Calculated properties

The reaction Mo(CO)6 → MoC6O6* (in which its C bonds to the surface's O) on bare amorphous HfO2 (1.19 nm² cell, gas at 10 Pa) was studied in transition-state theory on HSE06-D3(BJ)//r²SCAN+rVV10 (remark: r2SCAN+rVV10 missed its lab check on sticking probabilities; one patch of a glass that a learned potential made), where its log10 k_fwd (k_fwd in s⁻¹, adsorbed reactant) at 250 °C equals 7.7.